| Crystal | Symmetry | Case | Functional | Result |
|---|---|---|---|---|
| ordered Pb2Ge1.5Si1.5 | Imm2 | - | r²SCAN | density of states within about 0.2 eV of the Fermi level 0.123 states/eV per atom |
| La2PtZnSi2 | P-6m2 | - | OFR2 | density of states within about 0.2 eV of the Fermi level 0.766 states/eV per atom |
| Pb2HgSTe2 | P-3m1 | - | LDA | density of states within about 0.2 eV of the Fermi level 0.169 states/eV per atom |
| MoPd3 | R-3m | +4.5% shear strain between [1-100] and [11-20] | r2SCAN+rVV10 | density of states within about 0.2 eV of the Fermi level 0.939 states/eV per atom; mean Fermi velocity 4.235 10⁵ m/s; energy relative to the unstrained cell 4.081 meV/atom; shear stress 1.918 GPa |